ωB97X-D3(BJ) gives gaseous Rh(acac)(cod)⁺ (doublet, cation of: (acetylacetonato)(1,5-cyclooctadiene)rhodium) a net Hirshfeld charge on the Rh atom of 0.59 e, a Hirshfeld charge on the acac ligand of -0.03 e, a Hirshfeld charge on the 1,5-cyclooctadiene ligand of 0.44 e, an unpaired spin population on rhodium from Hirshfeld analysis of 0.94, a Hirshfeld spin population on the acetylacetonato ligand of 0.04 and a Hirshfeld spin population on the 1,5-cyclooctadiene ligand of 0.02.
r2SCAN gives an O vacancy holding one H in amorphous In-Ga-Zn oxide (In:Ga:Zn = 10:1:1) (charge +1, with H bonded to In at 1.87 Å, In at 2.00 Å, and 2.88 Å from the nearest O) (remark: a learned potential made the glass; this method's wavenumbers just missed their lab check) a top harmonic frequency among the H vibrations of 1395 cm⁻¹ and a Bader net charge on hydrogen of -0.43 e.
PBE0-D3(BJ)//ωB97X-D3(BJ) gives NH₂⁻ formation from BH₂(NH₂) by gas-phase DEA with loss of neutral BH₂ (remark: not checked against measurements) a 0 K thermochemical threshold energy of 5.41 eV.
HSE06 predicts that an O vacancy near the interface of orthorhombic Hf₀.₅Zr₀.₅O₂(100) on amorphous SiO₂ (5.0 Å into the amorphous SiO2 from interface 1, total charge 0, reaction: Si-Si + H2O → Si-OH + H-Si) (remark: one path at one site in one model; may include a change elsewhere in the stack; the products have a lower arrangement; the start differs between HSE06 and r2SCAN; not checked against measurements) has a ΔE = E_final − E_initial of -1.00 eV.